First-principles data

crystal  space group  case  method  remark  result
monoclinic HfTaS2Se2  No. 12  nanosheet, 2-layer  HISS  -  density of electronic states g(E) within roughly 0.2 eV on either side of the Fermi level 0.329 states/eV per atom
Zr3Mn3Ge2Si  -  (10-10) film, about 11 Å thick (on the ordered crystal's own axes), with Pb for the outermost Ge  hybrid DFT (HSE06)  -  theoretical band gap 0.00 eV
monoclinic MgCdHgS3  No. 8  zinc dopant on a mercury site (site 2 of 2), 1 of 4 replaced  DSH  -  theoretical maximum gap around the Fermi energy 2.647 eV; theoretical HOMO-LUMO gap 2.647 eV
BaMgAg2In  I-4m2  (100) surface, 4.5 Å film  DFT-LDA  doubtful: it includes the strain energy of another functional's geometry  surface energy per unit area 0.78 J/m²
CaBe2Ge2-type ThCo2P2 (100) surface  -  slab thickness = 8.0 Å  DFT (r2SCAN)  -  magnetization M 0.10 μB per atom
Sc4Ru2ZnGa  R-3m  -  r2SCAN+rVV10  doubtful: it includes the strain energy of another functional's geometry  formation enthalpy -0.60 eV per atom
trigonal Hf6NS  No. 163  -  DFT (r2SCAN)  -  lattice parameter a 5.706 angstrom; cell parameter along the c axis 10.81 angstrom
monoclinic HfGe2Si3N8  No. 12  -  r2SCAN+SOC  -  theoretical maximum gap around the Fermi energy 1.739 eV; theoretical HOMO-LUMO gap 1.739 eV
monoclinic MgBiS2Br  No. 12  -  DFT (r2SCAN)  -  directionally averaged hole effective mass (harmonic mean) 1.445 m0
orthorhombic Sr5Sn3  No. 69  neutral hydrogen interstitial defect, in the tin-rich limit, using a cell of 32 atoms  r2SCAN+D3(BJ)  -  formation energy -0.89 eV
monoclinic Sr4SnPbS6  No. 5  -  SCAN+rVV10  -  strong-absorption edge at α = 10 × 10⁴ cm⁻¹ 2.607 eV; reflectance at 589 nm 25.08 %; refractive index at 589 nm 3.006; k at 589 nm 0.000; refractive index at 193 nm 1.603; k at 193 nm 1.371
Ag4AuSnBiSb  I212121  -  DFT-LDA  -  density of electronic states g(E) within roughly 0.4 eV on either side of the Fermi level 0.363 states/eV per atom
trigonal Co2NiCu3 (11-20) surface  No. 156  slab thickness = 7.4 Å  DFT (PBEsol)  -  mean nearest-neighbour distance 2.376 angstrom; slab thickness between the outermost nuclei 6.158 angstrom; shortest interatomic distance d_min 2.283 angstrom
orthorhombic Cu2HgSnSe2S2  No. 42  -  DFT (r2SCAN)  -  crystallographic density Dx 6.037 g/cm^3; mean nearest-neighbour distance 2.391 angstrom; lattice parameter a 8.089 angstrom; cell length b 8.099 angstrom; cell parameter along the c axis 11.23 angstrom; average nearest-neighbor distance around Se (CN = 4) 2.523 angstrom
tetragonal CdFe2O4  No. 141  neutral cadmium vacancy, 28-atom host supercell  DFT (PBEsol)  -  total magnetic moment per cell 0.007 μ_B; maximum site-projected spin moment 3.220 μ_B
Pt4In  -  (100)-oriented film, approx. thickness: 9 Å, orientation: {310} (parent cubic basis), substitution: Ni for outermost Pt  optB86b-vdW  -  E_vac − EF 4.89 eV
hexagonal Hf4ZnGeC2  No. 187  titanium dopant on a hafnium site (site 2 of 2), 1 of 16 replaced  hybrid DFT (HSE06)  -  density of electronic states g(E) within roughly 0.4 eV on either side of the Fermi level 0.303 states/eV per atom
monoclinic Ga4AlN3P2 (100) surface  No. 5  slab thickness = 3.8 Å  DFT (r2SCAN)  doubtful: it includes the strain energy of another functional's geometry  surface energy per unit area 1.65 J/m²
hexagonal Rb2NaP (10-10) surface  No. 194  slab thickness = 18.2 Å  PBEsol+D3  doubtful: it includes the strain energy of another functional's geometry  surface energy per unit area 0.56 J/m²
Nb2CrFeRu2  C2/m  -  PET-OMat-S (machine-learned potential)  -  mean atomic volume 14.6 Å3/atom
tetragonal ZrRu2Si2  No. 139  neutral ruthenium vacancy, 25-atom host supercell  DFT-LDA  -  density of electronic states g(E) within roughly 0.4 eV on either side of the Fermi level 0.483 states/eV per atom
Sc2Al  P63/mmc  In substituting for Al, 8.33% In  DFT (r2SCAN)  -  lattice parameter a 4.904 angstrom; cell parameter along the c axis 6.179 angstrom; ⟨d⟩ from the doped site to its 11 NNs 3.136 angstrom; volumetric strain based on volume per atom 0.703 %
tetragonal Ti2CrIr  No. 123  neutral iridium antisite on the chromium site, 32-atom host supercell  DFT (PBEsol)  -  density of electronic states g(E) within roughly 0.4 eV on either side of the Fermi level 0.689 states/eV per atom; spin polarisation in the vicinity of the Fermi level -10.16 %; total magnetic moment per cell 1.479 μ_B; maximum site-projected spin moment 0.288 μ_B
Hf3V2Se9Te  P3m1  Nb substituting for V (next to 6 Se), 1 in 6  r2SCAN+D3(BJ)  -  density of electronic states g(E) within roughly 0.4 eV on either side of the Fermi level 0.294 states/eV per atom; spin polarisation in the vicinity of the Fermi level 72.34 %; total magnetic moment per cell 6.515 μ_B; maximum site-projected spin moment 1.720 μ_B
MoAl12  Im-3  neutral Al-on-Mo antisite, 52-atom cell, Mo-rich  optB88-vdW  doubtful: it includes the strain energy of another functional's geometry  formation energy 2.18 eV
PdAuAg4  C2/m  (100) surface, 17.0 Å film  v2-sregTM  -  theoretical band gap 0.00 eV
tetragonal HfZr3CN3  No. 99  tungsten dopant on a zirconium site (next to 6 N), 1 of 12 replaced  AM05  -  density of electronic states g(E) within roughly 0.4 eV on either side of the Fermi level 0.303 states/eV per atom
trigonal LiYbCu2P2 (10-10) surface  No. 164  slab thickness = 13.6 Å  hybrid DFT (HSE06)  -  theoretical band gap 0.00 eV
Nb2Pd9Bi  P4/mmm  neutral Pd vacancy (site 1 of 4), 24-atom cell  hybrid DFT (HSE06)  -  density of electronic states g(E) within roughly 0.4 eV on either side of the Fermi level 0.429 states/eV per atom
AgAlO2  -  (100)-oriented film, thickness: approx. 11 Å  MS0  -  EA 4.62 eV
orthorhombic La3Co (100) surface  No. 62  slab thickness = 3.5 Å  DFT (r2SCAN)  -  density of electronic states g(E) within roughly 0.2 eV on either side of the Fermi level 1.739 states/eV per atom
tetragonal Sr2CoPtO6 (100) surface  No. 87  slab thickness = 10.5 Å  hybrid DFT (HSE06)  doubtful  EA 4.97 eV